Task: estimate the HSE06-D3(BJ)//r2SCAN+rVV10 result for the ligand transfer O* + NbF5 → O-NbF4* + F*, which hands F to a top Zn atom (originally bonded to 3 O) on adsorbate-free wurtzite ZnO(10-10) (1.34 nm² supercell) (remark: not checked against measurements; a higher saddle may lie on the way).
Answer: intrinsic activation energy (relative to the adsorbed reactant) 0.55 eV, apparent activation barrier relative to the separated reactants -2.30 eV and activation energy of the reverse reaction 0.23 eV

Q: What does DFT-HSE06 give for the Sb_{In} defect in ordered In0.75Al0.25As in P-43m, #215 (alloy with an ordered atomic arrangement)?
A: The emission linewidth at 300 K for hole capture by the +1 charge state is 0.25 eV.

Task: estimate the r2SCAN+rVV10 result for SiMe3(NMe2) adsorbed on β-Si3N4(0001) with 6.0 OH and 6.0 NH per nm² (adsorbed as the whole molecule, 0.67 per square nanometre) (remark: the surface is metastable, as it has a lower form).
Answer: adsorption-induced deformation energy of the surface 0.37 eV, ΔE_def of the adsorbate 0.06 eV, interaction energy of the deformed adsorbate and surface -1.37 eV and non-local van der Waals contribution to the adsorption energy -0.38 eV

Task: estimate the rev-vdW-DF2 result for an ordered monolayer of the thiol C18H38S (R-SH → RS* + H*, R = octadecyl, H* on a surface anion) on anatase-type TiO2 with a clean exposed (101) plane (Γ = 5.17 molecules nm⁻², 2/cell) (remark: this kind of calculation missed its lab check; not every molecule is bonded to the surface; protons moved, so the layer isn't quite the equation's product).
Answer: adlayer thickness from the outermost atom of the uncoated surface to that of the adsorbates, disregarding hydrogen 22.8 angstrom

Task: estimate the r2SCAN ΔSCF on r2SCAN+rVV10 geometries result for a C atom (in C3H7ClSi; bonded to 3 H and C) of reacted Si(nPr)Cl3 (split into C3H7ClSi (on Co) and 2 × Cl (on Co)) on clean (0001) surface of cobalt (at a coverage of 1.19/nm²) (remark: not checked against measurements; other products may be lower; the hole is probably overscreened in this small cell; a charge-transfer final state, so the main line may lie higher).
Answer: core-level C 1s binding-energy shift (relative to C bonded to 3 H and C in gaseous Si(nPr)Cl3, after adding the adsorbate-free surface's work function) -0.49 eV and final-state (screening) part of the C 1s shift (relative to C bonded to 3 H and C in gaseous Si(nPr)Cl3, after adding the adsorbate-free surface's work function) -0.80 eV

Task: estimate the ωB97X-D3(BJ) result for gaseous GaMe3(NHMe2)⁺ (doublet, cation of: (dimethylamine)trimethylgallium).
Answer: zero point energy (ZPE) 5.507 eV

Q: What does PBE0-D3(BJ)/SMD//B3LYP-D4 give for Si-Si bond oxidation by H2O2 in water (silicon cluster model Si(SiH3)2(OH)-SiH3) (2 extra explicit H2O, [etchant] = 1 M, multistep oxidation pathway) (remark: this method missed its lab check; the change with temperature is unreliable)?
A: The log₁₀(k_TST/s⁻¹) per bond (80 °C, [etchant] = 1 M) is -2.9.

Task: estimate the HISS result for oxygen vacancy in amorphous In–Zn–O (In:Zn = 1:2) (per-site values, averaged) (remark: a learned potential made the glass; not checked against measurements).
Answer: E_m,min for one vacancy hop, q = +2 0.49 eV

Task: estimate the a mean-field microkinetic model on rev-vdW-DF2 (worse than guessing on published processes) result for two-step (AB) thermal ALD of Rh on single-crystal Rh(111), A = Rh(CH2CHCH2)3, B = NH3 (doses: 10 Pa for 2 s then 100 Pa for 10 s, with 5 s purges) (remark: this model missed its lab check; the model has no sink for the precursor's carbon, so any that stays limits growth; no sign that the precursor is stable; rests on which adsorbates are assumed to crowd each other; the precursor may go on decomposing, so the real window may end far lower; the film may be impure).
Answer: atomic layer deposition window, upper temperature (scanned 50–400 °C) 400 °C

Task: estimate the scalar-relativistic ωB97M-V result for the Be–Ba pair (neutral atoms, isolated) (lowest state found, referenced to the free atoms) (remark: not checked against measurements).
Answer: interatomic potential at 1.5 Å 10.35 eV, interatomic potential at 1.6 Å 7.686 eV, interatomic potential at 1.8 Å 4.543 eV, interatomic potential at 2 Å 2.757 eV, interatomic potential at 2.2 Å 1.698 eV and interatomic potential at 2.4 Å 1.144 eV

Q: What does scalar-relativistic PBE0 give for the Na–Si pair (neutral atoms, isolated) (head-on impact, CM-frame energies, lowest electronic state obtained) (remark: not checked against measurements)?
A: The apsis of the collision at 1 eV is 1.898 angstrom, the apsis of the collision at 3 eV is 1.720 angstrom, the apsis of the collision at 10 eV is 1.389 angstrom, the apsis of the collision at 30 eV is 1.061 angstrom, the apsis of the collision at 100 eV is 0.789 angstrom and the apsis of the collision at 300 eV is 0.581 angstrom.

Q: What does a collision-limit estimate on r2SCAN-D4//PBE0-D3(BJ) give for the gas-phase reaction GaMe(NH2)2 → GaMe(NH2) + NH2 (remark: not checked against measurements; a structure keeps a stray imaginary mode)?
A: The log10 k_∞ (s⁻¹), upper bound, 200 °C is -21.6, the log10 k_∞ (s⁻¹), upper bound, 300 °C is -14.7 and the log10 k_∞ (s⁻¹), upper bound, 400 °C is -9.9.